| Crystal | Space group | System | Method | Remark | Lowest empty surface level below the bottom of the conduction band [eV] | Half the trace of the surface stress tensor (tensile positive) [N/m] |
|---|---|---|---|---|---|---|
| orthorhombic Na₂Pd₃O₄(011) surface | Immm | top layer Pd, then O | DFT-r2SCAN | - | 0.44 | 2.0 |
| orthorhombic Te₂SeO₇(100) surface | Pmn2₁ | top layer O (out of TeO), then Te (out of TeO), O, SeO₃, O, TeO, TeO and O | r2SCAN+rVV10 | - | 0.30 | 0.3 |
| SrMgCo2F8 | P2/m | (011) surface, ending in half a plane of MgF2 over F | r2SCAN+U | - | 0.43 | 0.1 |
| triclinic Ho₂Cu(SO₄)₂(TeO₃)₂(001) surface | P1̄ | top layer Ho, then O | DFT-r2SCAN | 4f levels left out | 0.29 | 0.8 |
| chalcopyrite BeSiAs2 | I-42d | (001) surface, ending in half a plane of As over BeSi | DFT-r2SCAN | - | 0.66 | 1.0 |
| hexagonal La₃AlVS₇(112̄0) surface | P6₃ | top layer La, then LaS₂ | DFT-r2SCAN | - | 0.16 | 0.4 |
| tetragonal AgCu₂TaSe₄(100) surface | P4̄2m | top layer half a layer of Cu, then 2 Se | r2SCAN+rVV10 | - | 0.17 | 0.0 |
| Li3Ba2NbN4 | C2/c | (100) surface, ending in Li over Ba | DFT-r2SCAN | - | 1.05 | 0.4 |
| monoclinic PdP₂(110) surface | C2/c | top layer half a layer of Pd, then P | DFT-r2SCAN | - | 0.18 | 2.2 |
| monoclinic MgGa₂TeO₆(100) surface | C2/c | top layer Ga, then O | DFT-r2SCAN | - | 0.41 | -0.4 |
| monoclinic MnSO₃·3H₂O(101̄) surface | - | top layer H (out of OH), then OH, OH, S, O (out of OH), H, O, Mn, OH₂, O, O, OH₂, Mn, O, H, OH, S, OH, OH, OH, OH, S, OH and H | r2SCAN+U+rVV10 | - | 0.72 | 0.2 |
| orthorhombic CrFeP(001) surface | Pnma | top layer Cr, then P | DFT-r2SCAN | - | 0.34 | -0.1 |
| orthorhombic Ba₄AgAuO₆(110) surface | Cmcm | top layer Ag, then O and 2 Ba | DFT-r2SCAN | - | 0.34 | 1.0 |
| monoclinic LiGeTaO₅(112̄) surface | C2/c | top layer O, then O and Li | DFT-r2SCAN | - | 0.16 | 1.9 |
| trigonal CaCd₂P₂(101̄0) surface | P3̄m1 | top layer half a layer of Ca, then CdP | DFT-r2SCAN | - | 0.16 | -0.3 |
| orthorhombic YAlO₃(110) surface | Cmcm | top layer AlO, then Y₂AlO₃ | DFT-r2SCAN | - | 0.44 | 1.1 |